GGA-PBEsol gives a (110)-oriented film of Al2NiCo (about 10 Å thick) a DOS within ~0.2 eV of EF of 0.587 states/eV per atom, a spin polarisation of the electronic states near the Fermi level of 7.11 % and a maximum local spin moment of 0.264 μB.

MACE-MPA-0 (machine-learned potential) predicts that Mg3H2Cl4 in I4/mmm, No. 139 has a ΔEf of -1.26 eV per atom.

GGA-PBEsol gives a boron-for-silicon substitution (site 4 of 5) in SnSi5 in P-3m1, No. 164 (1 in 30) an energy of substitution of 0.08 eV.

rev-vdW-DF2 predicts that Mo2S3Se in P21/m, No. 11 has a mean interlayer d-spacing of 6.281 Å.